Calculated properties

- Cs2 H6 Hg1 Zn2 in P-1: DFT (r2SCAN) d_NN(Zn–H) 1.59 angstrom, d_NN(Cs–H) 3.05 angstrom, d_NN(Hg–H) 3.08 angstrom
- Nb4Ru5Zn in P4/mmm: DFT (r2SCAN) d_NN(Nb–Ru) 2.63 angstrom, d_NN(Ru–Zn) 2.69 angstrom
- Cs3CdH5 in I4/mcm: DFT (r2SCAN) d_NN(Cd–H) 1.84 angstrom, d_NN(Cs–H) 3.08 angstrom
- CsInSn2F8 in P-1: DFT (r2SCAN) d_NN(Sn–F) 2.02 angstrom, d_NN(In–F) 2.07 angstrom, d_NN(Cs–F) 2.90 angstrom
- KIBr4 in I4/mcm: r²SCAN+rVV10 d_NN(I–Br) 2.69 angstrom, d_NN(K–Br) 3.31 angstrom
- Ca2 Mo2 O12 Ra3 Sr1 in P-4m2: DFT (r2SCAN) d_NN(Mo–O) 1.91 angstrom, d_NN(Ca–O) 2.26 angstrom, d_NN(Sr–O) 2.94 angstrom, d_NN(Ra–O) 2.97 angstrom
- Ba2 Cu2 Ir1 O6 in R-3m: DFT (r2SCAN) d_NN(Cu–O) 1.86 angstrom, d_NN(Ir–O) 1.97 angstrom, d_NN(Ba–O) 2.74 angstrom
- B4 La2 Ni5 in C2/m: DFT (r2SCAN) smallest boron–boron separation d_min 1.68 angstrom, d_NN(Ni–B) 2.02 angstrom, d_NN(La–B) 2.89 angstrom
- C12H18BBrN3P in P-1: r²SCAN+rVV10 d_NN(C–Br) 1.90 angstrom
- Ag1 Pd4 Se1 in P21/m: DFT (r2SCAN) d_NN(Pd–Se) 2.42 angstrom, d_NN(Pd–Ag) 2.78 angstrom
- Ag2 S6 U1 Y2 in C2/m: DFT (r2SCAN) d_NN(Ag–S) 2.46 angstrom, d_NN(U–S) 2.71 angstrom, d_NN(Y–S) 2.74 angstrom
- Co1 Ru3 in P63/mmc: DFT (r2SCAN) d_NN(Co–Ru) 2.57 angstrom